{"compound": "Bi4SbScTe9", "space_group": "Cm, no. 8", "system": "nanosheet, 2 layers", "method": "MS-B86bl", "remark": "doubtful", "ionization potential (IP) [eV]": 5.26}
{"compound": "aluminum", "space_group": "P31m, no. 157", "system": "neutral vacancy (site 3 of 4), 54-atom cell", "method": "r2SCAN meta-GGA", "DOS within ~0.4 eV of E_F [states/eV per atom]": 0.426}
{"compound": "SrPtGa3", "space_group": "I4mm", "system": "(100) surface, 13.1 Å film", "method": "MS0", "calculated bandgap energy [eV]": 0.00}
{"compound": "Au2F8Mg", "space_group": "C2/m, no. 12", "system": "nanosheet, 1 layer", "method": "r2SCAN+D3(BJ)", "cleavage energy E_cl [J m-2]": 0.34}
{"compound": "RbSrCl3", "space_group": "Pnma", "system": "(001) surface, 7.6 Å film", "method": "HISS", "ionization potential (IP) [eV]": 8.11}
{"compound": "Cl6CoTc", "space_group": "P-31m, no. 162", "system": "neutral interstitial H, 24-atom cell, from the pure elements", "method": "r2SCAN+rVV10", "remark": "doubtful", "formation energy [eV]": 0.67}
{"compound": "AgAlCu5Pt", "space_group": "R3m, no. 160", "system": "Li at the Ag position, 1 in 4", "method": "r2SCAN+SOC", "DOS within ~0.4 eV of E_F [states/eV per atom]": 0.342}
{"compound": "Ge3I2S2", "space_group": "C2/m, no. 12", "system": "nanosheet, 2 layers", "method": "rVV10", "cleavage energy E_cl [J m-2]": 0.39}